a free-standing (111) film of 5 cation layers cut from non-polar orthorhombic (Pbcn) ZrO2, indexed on a 5.0 × 5.6 × 5.2 Å cell, with 2 × (O replaced by NH) on each face per 48 Å² cell; one-shot HSE06 on r²SCAN+rVV10 orbitals and geometries (remark: not checked against measurements; the Pbcn crystal isn't quite a minimum; the bare film is only metastable; it may have no barrier to the lower form; only metastable); substitution energy relative to the clean slab, per O replaced by NH, with NH3 as reactant and H2O as by-product (negative if exothermic): 1.183 eV
freestanding (100)-oriented antipolar Pbca HfO2 thin film with a thickness of 6 cation layers, indexed on a 10.0 × 5.2 × 5.0 Å cell, with 1 HCl taken up on each face per 26 Å² cell; HSE06 on r²SCAN+rVV10 geometries (remark: not checked against measurements; the bare film is only metastable); total-energy change on adsorption per HCl added to the pristine slab (negative if stabilizing): -1.917 eV
free-standing Hf0.5Zr0.5O2 slab (parent phase: tetragonal P42/nmc, orientation: (101), cation layers: 5), indexed on a 3.6 × 3.6 × 5.2 Å cell, Hf and Zr in alternate planes, with 1 × (3 O replaced by 2 N) on each face per 45 Å² cell; PBEsol on r²SCAN+rVV10 geometries (remark: not checked against measurements; the bare film is only metastable; it may have no barrier to the lower form; only metastable); E_sub per 2 N replacing 3 O (bare film reference, NH3 source, H2O by-product, negative if favorable): 4.487 eV